DFT results

Calculations on orthorhombic BeSiN2 in Pna2_1 with DFT-PBE yield a bulk modulus B of 220 GPa.
Calculations on Cs3BiF6 in P2_1/c with DFT-PBE yield a net magnetization of 0.00 Bohr magnetons per atom.
Calculations on Cs2Hg3I8 in Cm with DFT-PBE yield a net magnetization of 0.00 Bohr magnetons per atom.
With r²SCAN+U, we obtain for RbLiCrO4 in P31c a formation enthalpy of -2.09 eV/atom.
With DFT-r2SCAN, we obtain for Ac3Pt4Ge4 in Immm a net magnetization of 0.00 Bohr magnetons per atom.
With PBE0, we obtain for Pb2ZnF6 in I4/mmm a calculated band gap of 6.16 eV.
With DFT-PBE, we obtain for Na4H(OH)3 in Pm a net magnetization of 0.00 Bohr magnetons per atom.
Calculations on Sr3Pb2O7 in Cmc2_1 with DFT-r2SCAN yield a mass per unit volume of 6.99 g/cm3, an energy above the convex hull of competing phases of 18 meV per atom and an atomization energy per atom of 4.69 eV/atom.
Calculations on LiMnIO6 in R-3 with DFT-r2SCAN yield a mass per unit volume of 4.47 g/cm3, an energy above the convex hull of competing phases of 48 meV per atom and an atomization energy per atom of 3.75 eV/atom.
With DFT-r2SCAN, we obtain for TiFeCo2Al2 in Imm2 a formation enthalpy of -0.47 eV/atom.
With r²SCAN+rVV10, we obtain for Tl2CdTe4 in I-42d a net magnetization of 0.00 Bohr magnetons per atom.
Calculations on Tl4V2O7 in P-3m1 with DFT-PBE yield a net magnetization of 0.00 Bohr magnetons per atom.
With r²SCAN+D4, we obtain for Zr(HPO3)2 in P-3m1 a net magnetization of 0.00 Bohr magnetons per atom.
Calculations on Ge2SbTe2 in R-3m with r²SCAN+D4 yield a formation enthalpy of 0.04 eV/atom.
Calculations on NaTcO(PO4) in Pna2_1 with DFT-r2SCAN yield a volume per atom of 13.4 Å3/atom.
Calculations on SiPNH6 in P-1 with r²SCAN+D4 yield a mass per unit volume of 1.24 g/cm3.
Calculations on BiRhTe in P2_13 with DFT-r2SCAN yield a formation enthalpy of -0.42 eV/atom.
With DFT-PBE, we obtain for NaYSn in P6_3/mmc a net magnetization of 0.00 Bohr magnetons per atom.
With r²SCAN+rVV10, we obtain for PdBrF in P3m1 a volume per atom of 19.9 Å3/atom.
With DFT-r2SCAN, we obtain for PaZrAs2 in R-3m a mass per unit volume of 8.77 g/cm3, an atomization energy per atom of 5.71 eV/atom and an electronic density of states at the Fermi level N(E_F) of 0.714 per eV per atom.
With DFT-PBE, we obtain for YCo3 in R-3m a mass per unit volume of 7.58 g/cm3, an energy above the convex hull of competing phases of -4 meV per atom, an atomization energy per atom of 4.98 eV/atom and an electronic density of states at the Fermi level N(E_F) of 1.33 per eV per atom.
With DFT-HSE06, we obtain for chalcopyrite CuGaSe2 a calculated minimum vertical gap between the valence and conduction bands of 1.35 eV. In experiments on CuGaSe2 (I-42d), the band gap is 1.68 eV (chalcopyrite).
With DFT-r2SCAN, we obtain for Cs2Ag2ZrTe4 in P4_2/mcm a mass per unit volume of 5.31 g/cm3, an energy above the convex hull of competing phases of -48 meV per atom and an atomization energy per atom of 3.39 eV/atom.
With r²SCAN+rVV10, we obtain for ThZrCl8 in C2 a volume per atom of 26.9 Å3/atom.